Σ3(111) grain boundary in W with H at interstitial site 1 by r²SCAN (our DFT code, on a learned potential's structure, coarse mesh) -> energy of segregation per defect -1.03 eV, grain boundary energy per unit area 1.74 J m-2
Σ27(115) grain boundary in Cu with substitutional S at the loose site (2-fold supercell) by LDA (VASP, on a learned potential's structure, mesh ang: 32) -> energy of segregation per defect -0.47 eV, grain boundary energy per unit area 0.64 J m-2